Calculated properties

When intermetallic HfIrSn (#190) is calculated with r2SCAN, the bulk modulus is 176 GPa.
When the (211) surface of zirconium indium nitride (Zr6In2N) (#225) is calculated with r2SCAN, the surface energy is 1.72 J/m2.